{"compound": "reaction Ti(N(CH3)2)3Cp(NH)* + H* → Ti(N(CH3)2)2Cp(NH)* + HN(CH3)2* on N/Ti-terminated TiN(100)", "method": "rev-vdW-DF2", "remark": "a lower path, on which other bonds change too, may exist", "Ti-N bond length in the transition state (breaking bond) [Å]": 2.75, "nitrogen-hydrogen distance in the activated complex (bond being formed) [Å]": 2.35, "ν_imag of the transition state (magnitude, slab frozen) [cm-1]": 44, "net adsorbate charge at the transition state from Bader analysis [e]": -0.87, "E_ZPE(TS) − E_ZPE(IS) [eV]": 0.09}